{"compound": "BaScO2F", "space_group": "P4/mmm", "method": "r²SCAN", "Ba 5p PDOS per atom integrated over occupied states": 5.9, "occupied Ba 5p band centre relative to the VBM [eV]": -11.55, "Sc 3d PDOS per atom integrated over occupied states": 1.2, "occupied Sc 3d band centre relative to the VBM [eV]": -2.99, "O 2p PDOS per atom integrated over occupied states": 5.2, "occupied O 2p band centre relative to the VBM [eV]": -1.77}
{"compound": "Mg2PtAg", "space_group": "Fm-3m", "method": "r²SCAN", "Pt 5d PDOS per atom integrated over occupied states": 9.5, "platinum 5d band centre (filled states only, Fermi level at zero) [eV]": -3.15, "Ag 4d PDOS per atom integrated over occupied states": 9.9, "silver 4d band centre (filled states only, Fermi level at zero) [eV]": -5.52}
{"compound": "CoIrPd", "space_group": "#59", "method": "r²SCAN", "Co 3d PDOS per atom integrated over occupied states": 7.6, "cobalt 3d band centre (filled states only, Fermi level at zero) [eV]": -2.60, "Ir 5d PDOS per atom integrated over occupied states": 7.9, "iridium 5d band centre (filled states only, Fermi level at zero) [eV]": -3.82, "Pd 4d PDOS per atom integrated over occupied states": 9.3, "palladium 4d band centre (filled states only, Fermi level at zero) [eV]": -3.16}
{"compound": "PdAuGa₄", "space_group": "#141", "method": "r²SCAN", "Pd 4d PDOS per atom integrated over occupied states": 9.2, "palladium 4d band centre (filled states only, Fermi level at zero) [eV]": -3.98, "Au 5d PDOS per atom integrated over occupied states": 9.5, "gold 5d band centre (filled states only, Fermi level at zero) [eV]": -5.69, "Ga 4s PDOS per atom integrated over occupied states": 1.2, "gallium 4s band centre (filled states only, Fermi level at zero) [eV]": -6.43}
{"compound": "Zr₄C₂AsS", "space_group": "#187", "method": "r²SCAN", "As 4p PDOS per atom integrated over occupied states": 3.8, "arsenic 4p band centre (filled states only, Fermi level at zero) [eV]": -2.77, "S 3p PDOS per atom integrated over occupied states": 4.6, "sulfur 3p band centre (filled states only, Fermi level at zero) [eV]": -4.97}
{"compound": "CaScCu₂Ga₂", "space_group": "#164", "method": "r²SCAN", "Sc 3d PDOS per atom integrated over occupied states": 2.0, "scandium 3d band centre (filled states only, Fermi level at zero) [eV]": -1.98, "Cu 3d PDOS per atom integrated over occupied states": 9.7, "copper 3d band centre (filled states only, Fermi level at zero) [eV]": -3.16, "Ga 4s PDOS per atom integrated over occupied states": 1.4, "gallium 4s band centre (filled states only, Fermi level at zero) [eV]": -6.31}
{"compound": "Sc4IrGa3", "space_group": "Pmm2", "method": "r²SCAN", "Sc 3d PDOS per atom integrated over occupied states": 1.8, "scandium 3d band centre (filled states only, Fermi level at zero) [eV]": -1.76, "Ir 5d PDOS per atom integrated over occupied states": 8.1, "iridium 5d band centre (filled states only, Fermi level at zero) [eV]": -2.75, "Ga 4s PDOS per atom integrated over occupied states": 1.2, "gallium 4s band centre (filled states only, Fermi level at zero) [eV]": -6.60}
{"compound": "MgTi₈O₁₆", "space_group": "#1", "method": "r2SCAN+U", "Ti 3d PDOS per atom integrated over occupied states": 1.9, "occupied Ti 3d band centre relative to the VBM [eV]": -5.56, "O 2p PDOS per atom integrated over occupied states": 5.0, "occupied O 2p band centre relative to the VBM [eV]": -5.20}
{"compound": "Mg₂Zr₃Au₃", "space_group": "#193", "method": "r²SCAN", "Zr 4d PDOS per atom integrated over occupied states": 3.2, "zirconium 4d band centre (filled states only, Fermi level at zero) [eV]": -2.05, "Au 5d PDOS per atom integrated over occupied states": 9.6, "gold 5d band centre (filled states only, Fermi level at zero) [eV]": -5.56}
{"compound": "C₃H₁₀Br₃NSn", "space_group": "#4", "method": "r2SCAN+rVV10", "Sn 5p PDOS per atom integrated over occupied states": 1.3, "occupied Sn 5p band centre relative to the VBM [eV]": -2.55, "C 2p PDOS per atom integrated over occupied states": 3.1, "occupied C 2p band centre relative to the VBM [eV]": -5.71, "Br 4p PDOS per atom integrated over occupied states": 5.5, "occupied Br 4p band centre relative to the VBM [eV]": -1.98}
{"compound": "Pt₂Cu₅Au₂", "space_group": "#12", "method": "r²SCAN", "Pt 5d PDOS per atom integrated over occupied states": 9.3, "platinum 5d band centre (filled states only, Fermi level at zero) [eV]": -2.94, "Cu 3d PDOS per atom integrated over occupied states": 9.8, "copper 3d band centre (filled states only, Fermi level at zero) [eV]": -2.57, "Au 5d PDOS per atom integrated over occupied states": 9.7, "gold 5d band centre (filled states only, Fermi level at zero) [eV]": -4.84}
{"compound": "HgNpCl₅", "space_group": "#2", "method": "r2SCAN+rVV10", "Hg 5d PDOS per atom integrated over occupied states": 9.9, "occupied Hg 5d band centre relative to the VBM [eV]": -5.51, "Np 6d PDOS per atom integrated over occupied states": 2.1, "Np 5f PDOS per atom integrated over occupied states": 3.9, "occupied Np 5f band centre relative to the VBM [eV]": -0.83, "Cl 3p PDOS per atom integrated over occupied states": 5.3}
{"compound": "HfPt₉Ga₂", "space_group": "#123", "method": "r²SCAN", "Hf 5d PDOS per atom integrated over occupied states": 2.9, "hafnium 5d band centre (filled states only, Fermi level at zero) [eV]": -3.89, "Pt 5d PDOS per atom integrated over occupied states": 8.9, "platinum 5d band centre (filled states only, Fermi level at zero) [eV]": -3.52, "Ga 4s PDOS per atom integrated over occupied states": 1.3, "gallium 4s band centre (filled states only, Fermi level at zero) [eV]": -6.87}
{"compound": "KLa₂PtO₅", "space_group": "#127", "method": "r²SCAN", "Pt 5d PDOS per atom integrated over occupied states": 7.9, "occupied Pt 5d band centre relative to the VBM [eV]": -3.32, "O 2p PDOS per atom integrated over occupied states": 4.8, "occupied O 2p band centre relative to the VBM [eV]": -2.64}
{"compound": "TlBi₃V₂O₁₀", "space_group": "#1", "method": "r²SCAN", "Tl 6s PDOS per atom integrated over occupied states": 1.8, "occupied Tl 6s band centre relative to the VBM [eV]": -2.52, "Tl 6p PDOS per atom integrated over occupied states": 0.6, "occupied Tl 6p band centre relative to the VBM [eV]": -2.81, "Bi 6s PDOS per atom integrated over occupied states": 1.7, "occupied Bi 6s band centre relative to the VBM [eV]": -8.27}
{"compound": "La₃Rh₃Zn", "space_group": "#63", "method": "r²SCAN", "Zn 3d PDOS per atom integrated over occupied states": 9.9, "zinc 3d band centre (filled states only, Fermi level at zero) [eV]": -7.25}